## Ga-substituted wurtzite Al$_{0.67}$Sc$_{0.33}$N (16.7% cation-site substitution), (0001) film, +1% epitaxial strain, one Al$_{24}$Sc$_{16}$Ga$_8$N$_{48}$ SQS supercell, single-domain state
r²SCAN+rVV10 results
e33^clamped-ion: -0.53 C m⁻²
internal-strain contribution to the piezoelectric constant e33: 3.24 C m⁻²
clamped-ion elastic stiffness constant c33: 352 GPa

## In-substituted wurtzite GaN (16.7% cation-site substitution), (0001) film, -1% epitaxial strain, one Ga$_{40}$In$_8$N$_{48}$ SQS supercell, single-domain state
r²SCAN+rVV10 results
e33^clamped-ion: -0.89 C m⁻²
internal-strain contribution to the piezoelectric constant e33: 1.67 C m⁻²
clamped-ion elastic stiffness constant c33: 450 GPa

## (Ca, Ta)-codoped w-AlN with Ca on 25% and Ta on 12.5% of cation sites, zero stress, single Al$_{30}$Ca$_{12}$Ta$_6$N$_{48}$ SQS, monodomain state
r²SCAN+rVV10 results
e33^clamped-ion: -0.45 C m⁻²
internal-strain contribution to the piezoelectric constant e33: 2.64 C m⁻²
clamped-ion elastic stiffness constant c33: 359 GPa

## HfO$_2$ (Pca2₁) doped with Ce at 6.25% of the cation sublattice, (111)-oriented film, ε = -2% (biaxial), one Hf$_{30}$Ce$_2$O$_{64}$ special quasirandom structure, monodomain, x1 along the long cell axis, x3 along P referenced to fluorite
r²SCAN+rVV10 results
e33^clamped-ion: 0.63 C m⁻²
internal-strain contribution to the piezoelectric constant e33: -2.44 C m⁻²
clamped-ion elastic stiffness constant c33: 469 GPa

## (Mg, Hf)-codoped w-Al$_{0.75}$Sc$_{0.25}$N with Mg on 8.33% and Hf on 8.33% of cation sites, zero stress, single Al$_{28}$Sc$_{12}$Hf$_4$Mg$_4$N$_{48}$ SQS, monodomain state
r²SCAN+rVV10 results
e33^clamped-ion: -0.47 C m⁻²
internal-strain contribution to the piezoelectric constant e33: 3.20 C m⁻²
clamped-ion elastic stiffness constant c33: 355 GPa

## polar orthorhombic (Pca21) Hf0.5Zr0.5O2 with uncompensated vacancies on 6.25% of the O sites, stress-free, one quasi-random Hf16Zr16O60 cell, single domain, axis 1 the long one and 3 along the polarization as counted from fluorite
r²SCAN+rVV10 results
e33^clamped-ion: 0.65 C m⁻²
internal-strain contribution to the piezoelectric constant e33: -2.86 C m⁻²
clamped-ion elastic stiffness constant c33: 400 GPa

## Sc-substituted wurtzite AlN (25% cation-site substitution), zero stress, single Al$_{36}$Sc$_{12}$N$_{48}$ SQS, monodomain state
r²SCAN+rVV10 results
e33^clamped-ion: -0.50 C m⁻²
internal-strain contribution to the piezoelectric constant e33: 2.75 C m⁻²
clamped-ion elastic stiffness constant c33: 389 GPa

## (Zn, Zr)-codoped w-AlN with Zn on 12.5% and Zr on 12.5% of cation sites, zero stress, single Al$_{36}$Zn$_6$Zr$_6$N$_{48}$ SQS, monodomain state
r²SCAN+rVV10 results
e33^clamped-ion: -0.55 C m⁻²
internal-strain contribution to the piezoelectric constant e33: 2.73 C m⁻²
clamped-ion elastic stiffness constant c33: 418 GPa

## polar orthorhombic (Pca21) Hf0.5Zr0.5O2 with Mg on 6.25% of the cation sites and compensating vacancies on 3.12% of the O sites, (001) film at 0% biaxial strain, one quasi-random Hf15Zr15Mg2O62 cell, single domain, axis 1 the long one and 3 along the polarization as counted from fluorite
r²SCAN+rVV10 results
e33^clamped-ion: 0.54 C m⁻²
internal-strain contribution to the piezoelectric constant e33: -1.27 C m⁻²
clamped-ion elastic stiffness constant c33: 439 GPa

## HfO$_2$ in space group Pca2₁ (No. 29), ε$_{biax}$ = +3%, (011) film, monodomain, axes: 1 long, 3 along P (P = 0 in fluorite)
r²SCAN+rVV10 results
e33^clamped-ion: 0.59 C m⁻²
internal-strain contribution to the piezoelectric constant e33: -2.73 C m⁻²
clamped-ion elastic stiffness constant c33: 425 GPa

## Ga-substituted wurtzite Al$_{0.83}$Sc$_{0.17}$N (8.33% cation-site substitution), zero stress, single Al$_{36}$Sc$_8$Ga$_4$N$_{48}$ SQS, monodomain state
r²SCAN+rVV10 results
e33^clamped-ion: -0.54 C m⁻²
internal-strain contribution to the piezoelectric constant e33: 2.41 C m⁻²
clamped-ion elastic stiffness constant c33: 415 GPa

## wurtzite-type Zn$_{0.67}$Mg$_{0.33}$O containing 4.17 at.% substitutional sulfur on an anion basis, zero stress, single Zn$_{32}$Mg$_{16}$O$_{46}$S$_2$ SQS, monodomain state
r²SCAN+rVV10 results
e33^clamped-ion: -0.48 C m⁻²
internal-strain contribution to the piezoelectric constant e33: 1.93 C m⁻²
clamped-ion elastic stiffness constant c33: 286 GPa

## (Mg, Zr)-codoped w-AlN with Mg on 16.7% and Zr on 16.7% of cation sites, (0001) film, 0% epitaxial strain, one Al$_{32}$Mg$_8$Zr$_8$N$_{48}$ SQS supercell, single-domain state
r²SCAN+rVV10 results
e33^clamped-ion: -0.48 C m⁻²
internal-strain contribution to the piezoelectric constant e33: 2.84 C m⁻²
clamped-ion elastic stiffness constant c33: 388 GPa

## wurtzite Al0.75Sc0.25N with Mg on 6.25% of the cation sites and compensating vacancies on 2.08% of the N sites, stress-free, one quasi-random Al33Sc12Mg3N47 cell, single domain
r²SCAN+rVV10 results
e33^clamped-ion: -0.41 C m⁻²
internal-strain contribution to the piezoelectric constant e33: 2.84 C m⁻²
clamped-ion elastic stiffness constant c33: 367 GPa

## (Mg, Zr)-codoped w-AlN with Mg on 8.33% and Zr on 8.33% of cation sites, zero stress, single Al$_{40}$Mg$_4$Zr$_4$N$_{48}$ SQS, monodomain state
r²SCAN+rVV10 results
e33^clamped-ion: -0.45 C m⁻²
internal-strain contribution to the piezoelectric constant e33: 2.37 C m⁻²
clamped-ion elastic stiffness constant c33: 428 GPa

## wurtzite GaN with Sc on 50% of the cation sites, (0001) film at 0% biaxial strain, one quasi-random Ga24Sc24N48 cell, single domain
r²SCAN+rVV10 results
e33^clamped-ion: -0.77 C m⁻²
internal-strain contribution to the piezoelectric constant e33: 3.53 C m⁻²
clamped-ion elastic stiffness constant c33: 315 GPa

## cation-codoped polar orthorhombic HfO$_2$ containing Al (6.25% of cation sites) and Ta (6.25% of cation sites), (001)-oriented film, ε = -2% (biaxial), one Hf$_{28}$Al$_2$Ta$_2$O$_{64}$ special quasirandom structure, monodomain, x1 along the long cell axis, x3 along P referenced to fluorite
r²SCAN+rVV10 results
e33^clamped-ion: 0.62 C m⁻²
internal-strain contribution to the piezoelectric constant e33: -1.45 C m⁻²
clamped-ion elastic stiffness constant c33: 474 GPa

## wurtzite AlN with Zr on 6.25% of the cation sites and compensating vacancies on 2.08% of the cation sites, (0001) film at +1% biaxial strain, one quasi-random Al44Zr3N48 cell, single domain
r²SCAN+rVV10 results
e33^clamped-ion: -0.37 C m⁻²
internal-strain contribution to the piezoelectric constant e33: 2.61 C m⁻²
clamped-ion elastic stiffness constant c33: 425 GPa

## wurtzite GaN with Gd on 41.7% of the cation sites, stress-free, one quasi-random Ga28Gd20N48 cell, single domain
r²SCAN+rVV10 results
e33^clamped-ion: -0.85 C m⁻²
internal-strain contribution to the piezoelectric constant e33: 2.52 C m⁻²
clamped-ion elastic stiffness constant c33: 311 GPa

## Pca2₁ Hf$_{0.5}$Zr$_{0.5}$O$_2$ with 6.25% Ba on cation sites, compensated by vacancies on 3.12% of O sites, (001)-oriented film, ε = +2% (biaxial), one Hf$_{15}$Zr$_{15}$Ba$_2$O$_{62}$ special quasirandom structure, monodomain, x1 along the long cell axis, x3 along P referenced to fluorite
r²SCAN+rVV10 results
e33^clamped-ion: 0.52 C m⁻²
internal-strain contribution to the piezoelectric constant e33: -2.68 C m⁻²
clamped-ion elastic stiffness constant c33: 392 GPa

## La-substituted wurtzite AlN (33.3% cation-site substitution), (0001) film, -3% epitaxial strain, one Al$_{32}$La$_{16}$N$_{48}$ SQS supercell, single-domain state
r²SCAN+rVV10 results
remark: functionals disagree widely
e33^clamped-ion: -0.83 C m⁻²
internal-strain contribution to the piezoelectric constant e33: 1.15 C m⁻²

## Pca2_1 Hf$_{0.5}$Zr$_{0.5}$O$_2$:(Y,Ga) with 6.25% Y and 6.25% Ga on the cation sublattice and 3.12% charge-compensating V_O on the O sublattice, zero stress, single Hf$_{14}$Zr$_{14}$Y$_2$Ga$_2$O$_{62}$ SQS, single domain, axis 1 ∥ long axis, axis 3 ∥ P (fluorite reference)
r²SCAN+rVV10 results
e33^clamped-ion: 0.53 C m⁻²
internal-strain contribution to the piezoelectric constant e33: -1.63 C m⁻²
clamped-ion elastic stiffness constant c33: 430 GPa

## polar orthorhombic (Pca21) HfO2 with uncompensated vacancies on 3.12% of the O sites, (111) film at 0% biaxial strain, Hf32O62 cell, single domain, axis 1 the long one and 3 along the polarization as counted from fluorite
r²SCAN+rVV10 results
e33^clamped-ion: 0.62 C m⁻²
internal-strain contribution to the piezoelectric constant e33: -2.28 C m⁻²
clamped-ion elastic stiffness constant c33: 438 GPa

## Pca2₁ ZrO$_2$ with 3.12% Sr on cation sites, compensated by vacancies on 1.56% of O sites, (001)-oriented film, ε = +1% (biaxial), one Zr$_{31}$SrO$_{63}$ special quasirandom structure, monodomain, x1 along the long cell axis, x3 along P referenced to fluorite
r²SCAN+rVV10 results
e33^clamped-ion: 0.59 C m⁻²
internal-strain contribution to the piezoelectric constant e33: -2.47 C m⁻²
clamped-ion elastic stiffness constant c33: 403 GPa